We ran r²SCAN on an O atom (bonded to 3 In and 1 Ga; to 4 In without the defect; 2.84 Å from the defect) at interstitial H (charge -1; as H on metal; nearest metals Zn at 1.6 Å, Ga at 1.9 Å, Zn at 2.3 Å, Ga at 2.8 Å and Ga at 3.0 Å) in amorphous mixed oxide of indium, gallium and zinc in the atomic proportions 2:3:1 (remark: such values missed their lab check; a learned potential made the glass; usually not the lowest form at this charge) and found that its C_Q(¹⁷O) is 1.60 MHz and its quadrupolar asymmetry is 0.62.
We ran r2SCAN+rVV10 on one H2O molecule in organosilicate glass (SiCOH) with CH2 as a quarter of its bridges (modelled as Si32C16O48H32) (at one cell's bottleneck, centred 1.75 Å from the nearest atom of the undisturbed glass, closest contact H to O 1.89 Å, at the transition state) (remark: the glass is a bond-switching model) and found that its QTAIM charge of the molecule is 0.00 e, its maximum bond length in the molecule is 0.972 Å, its maximum atomic displacement of the glass is 0.49 Å and its E_strain (glass) is 0.11 eV.
We ran r²SCAN on interstitial H in amorphous In-Ga-Zn oxide (In:Ga:Zn = 3:2:1) (mean over O sites bonded to 1 In + 1 Ga + 2 Zn) (remark: a learned potential made the glass; not checked against measurements) and found that its ΔE vs the average O site for the +1 charge state is 0.14 eV.
We ran HSE06 on r2SCAN geometries on an O atom (bonded to 3 Zn; to 1 In and 3 Zn without the defect; 3.46 Å from the defect) at interstitial H (charge +1; as a hydroxyl; nearest metals Zn at 2.3 Å, Zn at 2.4 Å, Zn at 2.4 Å, In at 2.5 Å and Zn at 2.6 Å) in amorphous mixed oxide of indium, gallium and zinc in the atomic proportions 1:1:4 (remark: such values missed their lab check; a learned potential made the glass; includes a lasting rearrangement of the glass) and found that its C_Q(¹⁷O) is 3.34 MHz.
When cyclo[CH(SiCl)CHCHCHCH] adsorbed on Mo/Si-terminated tetragonal MoSi2(110) is calculated with rev-vdW-DF2, the d_min(Si–Mo), adsorbate Si to surface Mo is 2.40 Å, the nearest-neighbour distance from adsorbate Si to surface Si is 2.65 Å, the d_min(C–Mo), adsorbate C to surface Mo is 2.34 Å, the d_min(C–Si), adsorbate C to surface Si is 1.95 Å, the intramolecular Cl–Si bond length of the adsorbed species is 2.11 Å and the intramolecular Si–C bond length of the adsorbed species is 1.93 Å.
When the Ga_Ge–Hᵢ pair in rutile GeO₂ (charge 0, C1 symmetry, local vibrational mode: the highest of 3, mainly a stretch of O-H) is calculated with RPBE at r2SCAN's lattice, the harmonic frequency ω is 3239 1/cm.
We ran r2SCAN+rVV10 on the etch step (*Ge)2GeCl2 + Cl2(g) → (*Ge)GeCl3 + *GeCl (Cl2 breaking the Ge-Ge back bond; once the site has reacted with 1 Cl2) on Ge(100)-(2×1), with one Cl on each dimer atom (1.28 nm² cell) (remark: includes the strain of a crowded layer) and found that its length of the new Ge-Cl bond in the product (shorter of two) is 2.16 Å and its length of the new Ge-Cl bond in the product (longer of two) is 2.23 Å.
When H_i defect in amorphous In-Ga-Zn oxide, cation ratio In:Ga:Zn = 5:1:6 (q = -1, O–H configuration, O bonds to In/Zn/In of 2.09/2.12/2.34 Å, second-shortest H–O distance 1.91 Å) is calculated with r²SCAN (remark: a learned potential made the glass; this method's wavenumbers just missed their lab check), the harmonic wavenumber of the O–H stretching mode is 3536 1/cm, the O–H bond distance is 0.975 Å and the net atomic charge of H from Bader analysis is 0.58 e.
When the reaction Al(Me-amd)(CH3)2* → Al(Me-amd)(CH3)* + CH3* on Ru(10-11) (Me-amd: N,N'-dimethylacetamidinate) is calculated with optB88-vdW//rev-vdW-DF2 (remark: this method puts whole depositions too far uphill), the surface reaction energy ΔE, each adsorbate in its own cell is -0.78 eV.
We ran CCSD(T)//ωB97X-D3(BJ) on the Lu(OH) + OH dissociation channel of the isolated Lu(OH)₂ molecule (remark: not checked against measurements) and found that its bond dissociation energy (BDE) at 0 K is 4.43 eV.
When the Zn_Si–Oᵢ pair in diamond cubic Si (Fd3̄m, No. 227) (charge -1, spin 1/2, about Cs symmetry, nucleus: Si with 4 Si at 2.36 to 2.37 Å, 3.87 Å from the atom with the most spin, mean of 2 alike) is calculated with HSE06 (remark: the isotropic part lacks core polarization), the isotropic HFCC of ²⁹Si is -21.5 MHz and the A_dip(²⁹Si) (A∥ = A_iso + 2A_dip) is -3.30 MHz.
We ran PBEsol on HSE06 geometries on Zrᵢ in monoclinic ZrO₂ (charge +1, spin 1/2, about C1 symmetry, nucleus: O with 5 Zr at 2.16 to 2.44 Å and 1 O at 2.45 Å, 2.44 Å from the atom with the most spin) and found that its ¹⁷O A_iso is -11.5 MHz, its ¹⁷O dipolar hyperfine coupling T (A∥ = a_iso + 2T) is -1.12 MHz, its ¹⁷O quadrupolar coupling constant C_Q is -2.15 MHz and its Voronoi atomic spin population ρ is 0.014 electrons.
When a Ga atom (in CH3Ga; bonded to C, and to 4 W of the surface) of reacted GaMe3 (split into CH3Ga (on W) and 2 × CH3 (on W)) on adsorbate-free W (110) facet (surface coverage 0.88 nm⁻²) is calculated with PBEsol ΔSCF on r2SCAN+rVV10 geometries (remark: its lab check passed, but had no case like this; its calibration, in a metal, may not carry over; other products may be lower), the Ga 2p3/2 core-level binding energy (CLBE, Fermi-level reference, aligned to one measured peak) is 1115.82 eV.
When Ag_W in WSi₂(112) (tetragonal, Si-terminated, site depth 1.2 Å) (structural relaxation displaces silver from the site) is calculated with r2SCAN+rVV10 on rescaled rev-vdW-DF2 geometries (remark: the same calculation in rev-vdW-DF2 missed its lab check on pure metals), the ΔE_sub (Ag from Ag(s), W to W(s)) is 2.55 eV and the energy of the impurity at this site relative to the same kind of site 5.1 Å deep (negative means more stable here) is -1.02 eV.
We ran r2SCAN + T-matrix and Boltzmann transport on Oᵢ in zinc blende GaP (F4̄3m, No. 216) (-2 charge state, 1 × 10²⁰ defects per cm³, excluding phonon scattering by free carriers) (remark: this method missed its lab check on dopants that give free carriers; the defect's scattering is probably a little low) and found that its κ_L (300 K, boundary MFP 20 nm) is 5.62 W/(m·K), its κ_L (300 K, boundary MFP 100 nm) is 11.3 W/(m·K) and its κ_L (300 K, boundary MFP 1000 nm) is 21.9 W/(m·K).
We ran HSE06 on r2SCAN geometries on a Ga atom (bonded to 5 O; 3.61 Å from the defect) at interstitial H (charge -1; as H on metal; nearest metals Ga at 1.6 Å, Ga at 2.1 Å, Zn at 2.9 Å, Ga at 3.2 Å and Ga at 3.2 Å) in amorphous In-Ga-Zn oxide (In:Ga:Zn = 2:1:2) (remark: such values missed their lab check; a learned potential made the glass; usually not the lowest form at this charge; the sign means little, as η is near 1) and found that its ⁷¹Ga NMR quadrupolar coupling parameter C_Q is -12.4 MHz.
When the isolated neutral Zr–Cd diatomic system (pair energy minus the sum of the isolated-atom energies, lowest state found) is calculated with scalar-relativistic LDA (remark: not checked against measurements), the interatomic potential energy U(r) at r = 2.2 Å is 0.751 eV, the interatomic potential energy U(r) at r = 2.4 Å is -0.345 eV, the interatomic potential energy U(r) at r = 2.6 Å is -0.782 eV and the interatomic potential energy U(r) at r = 2.8 Å is -0.883 eV.
We ran LDA on Nb/N co-substituted polar orthorhombic HfO₂, Nb at 12.5% of the cation sublattice and N at 6.25% of the anion sublattice (zero external stress, random alloy modelled by one Hf₂₈Nb₄O₆₀N₄ SQS) (remark: not checked against measurements) and found that its bulk modulus (Voigt–Reuss–Hill average) is 242 GPa and its Hill-averaged shear modulus is 120 GPa.
We ran LAK on r2SCAN geometries on a Zn atom (bonded to 4 O; to 5 O without the defect; 2.55 Å from the defect) at an O vacancy (charge 0; the missing O was bonded to 1 In, 1 Ga and 1 Zn; nearest metals Ga at 1.5 Å, In at 1.9 Å, Zn at 2.5 Å, Ga at 3.4 Å and Zn at 3.5 Å) in amorphous mixed oxide of indium, gallium and zinc in the atomic proportions 2:1:1 (remark: such values missed their lab check; a learned potential made the glass) and found that its nuclear quadrupole coupling constant C_Q of ⁶⁷Zn is 31.2 MHz.
When one N atom on free-standing graphene with a single C vacancy (where it lands) is calculated with r2SCAN+rVV10, the distance along the surface normal from the sheet mid-plane is 0.00 Å, the partial charge on N (Bader) is -1.32 e, the magnetic moment in the PAW sphere of N is 0.00 μB, the minimum guest-to-sheet nitrogen–carbon distance r_min is 1.41 Å, the max. atomic displacement (sheet) is 0.20 Å and the total spin magnetic moment is 0.00 μ_B.
We ran RPBE ΔSCF on r2SCAN+rVV10 geometries on a surface Rh atom (bonded to 9 Rh, and to C of the adsorbate; 0.1 Å above the adsorbate-free surface's top heavy atom; one of 5 alike) beside the adsorbed product of the step Ru(dmbd)(CO)3 → Ru(dmbd)(CO)2* + CO* (dmbd = 2,3-dimethylbutadiene) on adsorbate-free Rh (111) facet (surface coverage 1.01 nm⁻²) (remark: its lab check passed, but had no case like this; the product may have lower forms) and found that its Rh 3d5/2 core-level binding energy (CLBE, Fermi-level reference, aligned to one measured peak) is 306.91 eV and its Rh 3d5/2 CLS relative to the substrate component is -0.31 eV.
When a gain peak (mostly the scissor of NH2 bonded to two Si) in the infrared difference spectrum (after less before, reacting groups only, field normal to the surface, 20 cm-1 line width) of the step N-MoF5* + N2H4 → N-MoF4(NHNH2)* + HF (earlier: MoF6 binds at N-H and loses F as HF; one surface proton had also moved) on (0001) face of beta-Si₃N₄ carrying 6.0 NH₂ sites and 6.0 NH sites per nm² (1.5 nm² supercell) is calculated with r2SCAN+rVV10 (remark: not checked against measurements; the product may have lower forms), the IR intensity gained per cell (single-line equivalent at equal height) is 30 km/mol.
When polar orthorhombic ZrO₂ (space group 29) with a cation-site Ce fraction of 9.38% (zero stress, one Zr₂₉Ce₃O₆₄ SQS supercell, coherent switching path through the t-phase) is calculated with LDA (remark: the same calculation in r2SCAN+rVV10 missed its lab check; real films switch at far lower fields), the intrinsic coercive field from the maximum slope of the switching path, forward is 8.7 MV/cm and the intrinsic coercive field from the maximum slope of the switching path, backward is 8.5 MV/cm.
We ran one-shot HSE06 on r2SCAN+rVV10 orbitals and geometries on a free-standing (010) film of 2 cation layers cut from polar orthorhombic (Pca21) HfO2 (polar axis c, with 2 H2O taken up on each face per 26 Å² cell) (remark: the same calculation in r2SCAN+rVV10 missed its lab check) and found that its surface energy per unit area (mean of both faces, relative to the crystal and free H2O at 0 K) is -0.02 J m⁻² and its binding energy per adsorbed H₂O relative to the pristine film (negative for favorable binding) is -1.496 eV.